Calculations on W3MoTa6 (#38) with optB88-vdW yield a DOS near EF (about ±0.2 eV) of 0.841 states/eV per atom.

Calculations on InAgSr (#44) (-0.75% biaxial strain in the (001) plane) with DFT (LDA) yield a DOS near EF (about ±0.2 eV) of 0.600 states/eV per atom.

Calculations on GaRuSr2 (#160) (at 1.5 GPa) with OFR2 yield a DOS near EF (about ±0.2 eV) of 0.850 states/eV per atom and an average electron speed at the Fermi level of 3.384 10⁵ m/s.

Calculations on SnPt6Sb (#225) with DFT-PBEsol yield a DOS near EF (about ±0.2 eV) of 0.472 states/eV per atom, a VRH shear modulus G of 50.58 GPa, a Hill Young's modulus EH of 141.1 GPa, an elastic tensor component C11 of 282.5 GPa, an elastic tensor component C12 of 192.6 GPa and an elastic tensor component C44 of 54.73 GPa.

With DFT (LDA), we obtain for 1T-TiTe2 (#164) (+4.5% shear strain between [1-100] and [0001]) a DOS near EF (about ±0.2 eV) of 0.513 states/eV per atom and an average electron speed at the Fermi level of 3.936 10⁵ m/s.

Calculations on SnCu3 (#139) with r2SCAN+rVV10 yield a DOS near EF (about ±0.2 eV) of 0.218 states/eV per atom.

With optB86b-vdW, we obtain for HgAg2SiSe3Te (#8) (+1.5% biaxial strain in the (001) plane, other dimensions held) a DOS near EF (about ±0.2 eV) of 0.077 states/eV per atom.

With DFT-HSE06, we obtain for Al2In (#12) (remark: doubtful: it relaxed to a cell whose proportions differ from the given one's by over 8%) a DOS near EF (about ±0.2 eV) of 0.381 states/eV per atom and an average electron speed at the Fermi level of 12.69 10⁵ m/s.

With AM05, we obtain for In2Ti2N (#166) a DOS near EF (about ±0.2 eV) of 0.532 states/eV per atom.

With DFT (LDA), we obtain for TiVTaS6 (P3m1) (on the lattice of TiSnTaS6) a DOS near EF (about ±0.2 eV) of 0.505 states/eV per atom, a near-EF spin polarization of 41.15 % and a largest atomic spin magnetic moment of 1.082 μB.

With HSE12+SOC, we obtain for CuSiAsTe (R3m) a DOS near EF (about ±0.2 eV) of 0.115 states/eV per atom.

With DFT-HSE06, we obtain for TiWC2 (#38) a DOS near EF (about ±0.2 eV) of 0.197 states/eV per atom.

With MS1, we obtain for MgCd2Sn (P4/mmm) (on the lattice of MgAg2Sn) a DOS near EF (about ±0.2 eV) of 0.328 states/eV per atom and an average electron speed at the Fermi level of 12.49 10⁵ m/s.

With DFT-r2SCAN, we obtain for Y2AsTe (#166) (on the lattice of Y2PTe) a DOS near EF (about ±0.2 eV) of 0.351 states/eV per atom, an average electron speed at the Fermi level of 6.546 10⁵ m/s, a Drude plasma energy ħω_p averaged over directions of 4.163 eV, a basal-plane Drude plasma energy ħω_p of 4.588 eV, an ωp ∥ c of 3.143 eV and a product of resistivity and electron mean free path, averaged over directions of 19.80 10⁻¹⁶ Ω m².

Calculations on 1T-TaS2 (+1.2% biaxial strain in the (0001) plane) with rVV10 yield a DOS near EF (about ±0.2 eV) of 0.595 states/eV per atom, an average electron speed at the Fermi level of 4.638 10⁵ m/s, an energy relative to the unstrained structure of 3.338 meV atom⁻¹ and an average in-plane stress (tensile positive) of 2.087 GPa.

Calculations on Co2NbSi2 (I4/mmm) (+0.8% biaxial strain in the (100) plane) with mBEEF yield a DOS near EF (about ±0.2 eV) of 0.425 states/eV per atom, an energy relative to the unstrained structure of 1.765 meV atom⁻¹ and an average in-plane stress (tensile positive) of 3.187 GPa.

With DFT-r2SCAN, we obtain for InAgIrMg (#216) a DOS near EF (about ±0.2 eV) of 0.379 states/eV per atom, an average electron speed at the Fermi level of 8.353 10⁵ m/s, a Drude plasma energy ħω_p averaged over directions of 6.810 eV and a product of resistivity and electron mean free path, averaged over directions of 9.920 10⁻¹⁶ Ω m².

With DFT-PBEsol, we obtain for Sc2O (#141) a DOS near EF (about ±0.2 eV) of 0.759 states/eV per atom, a Drude plasma energy ħω_p averaged over directions of 2.969 eV, a basal-plane Drude plasma energy ħω_p of 2.665 eV, an ωp ∥ c of 3.498 eV, a product of resistivity and electron mean free path, averaged over directions of 17.69 10⁻¹⁶ Ω m² and an in-plane ρλ product of 18.79 10⁻¹⁶ Ω m².

With DFT (LDA), we obtain for Nb5Ru (P4/mmm) a DOS near EF (about ±0.2 eV) of 0.811 states/eV per atom.

Calculations on ZrAl2Mn3 (P4/mmm) with DFT-r2SCAN yield a DOS near EF (about ±0.2 eV) of 0.618 states/eV per atom, a near-EF spin polarization of -31.57 % and a largest atomic spin magnetic moment of 3.609 μB.

With MS-B86bl, we obtain for Al3InTi2 (#65) a DOS near EF (about ±0.2 eV) of 0.429 states/eV per atom.

Calculations on Sc4Co (I4/m) (+0.5% biaxial strain in the (100) plane) with r2SCAN+rVV10 yield a DOS near EF (about ±0.2 eV) of 1.098 states/eV per atom.

Calculations on Zn2Ba3 (#164) with AM05 yield a DOS near EF (about ±0.2 eV) of 1.176 states/eV per atom.

With HISS, we obtain for Pt3Mo (#59) (+1.6% biaxial strain in the (100) plane) (remark: doubtful: the k-mesh, or the interpolation on it, may be too coarse) a DOS near EF (about ±0.2 eV) of 0.497 states/eV per atom.

Calculations on ZnNiCoZr (#216) with PBEsol+SOC yield a DOS near EF (about ±0.2 eV) of 0.841 states/eV per atom.

With DFT-PBEsol, we obtain for Zr4SiC2P (P-6m2) a DOS near EF (about ±0.2 eV) of 0.356 states/eV per atom, a VRH shear modulus G of 110.3 GPa, a Hill Young's modulus EH of 272.3 GPa, an elastic tensor component C11 of 288.0 GPa, an elastic tensor component C12 of 91.99 GPa and an elastic tensor component C13 of 118.6 GPa.

With rSCAN, we obtain for HfMo (Cmme) (on the lattice of TiMo) a DOS near EF (about ±0.2 eV) of 0.963 states/eV per atom and an average electron speed at the Fermi level of 4.469 10⁵ m/s.

With WC, we obtain for AlAuS2 (#140) (on the lattice of InAlS2) a DOS near EF (about ±0.2 eV) of 0.237 states/eV per atom.

Calculations on PbVO2 (#166) (+1% uniaxial strain along [1-100]) with PBEsol+U yield a DOS near EF (about ±0.2 eV) of 0.439 states/eV per atom, an average electron speed at the Fermi level of 3.725 10⁵ m/s, a near-EF spin polarization of 82.60 % and a largest atomic spin magnetic moment of 1.801 μB.

Calculations on YScSe2 (P4/mmm) with r2SCAN+rVV10 yield a DOS near EF (about ±0.2 eV) of 0.559 states/eV per atom and an average electron speed at the Fermi level of 6.812 10⁵ m/s.

Calculations on SnIn2GeS4 (#10) with DFT-PBEsol yield a DOS near EF (about ±0.2 eV) of 0.413 states/eV per atom, a VRH shear modulus G of 23.93 GPa, a Hill Young's modulus EH of 64.08 GPa, a VRH Poisson's ratio of 0.339, a speed of sound (longitudinal, polycrystalline) of 4.312 km s⁻¹ and an aggregate shear-wave velocity VS of 2.127 km s⁻¹.

With rev-vdW-DF2, we obtain for VTa2NbC2 (#6) a DOS near EF (about ±0.2 eV) of 0.370 states/eV per atom.